DFT results

Task: estimate the HSE06 on r²SCAN geometries result for an O atom (bonded to 2 In and 1 Ga; to 2 In, 1 Ga and 1 Zn without the defect; 3.32 Å from the defect) at interstitial H (charge -1; as a hydroxyl; nearest metals Ga at 2.3 Å, In at 2.4 Å, Ga at 2.4 Å, Ga at 2.6 Å and In at 3.0 Å) in amorphous form of InGaZnO4 (remark: such values missed their lab check; a learned potential made the glass; metals trap two of the electrons, and in HSE06 such forms are almost never as stable as charge +1; includes a lasting rearrangement of the glass).
Answer: quadrupole coupling C_Q of ¹⁷O 4.98 MHz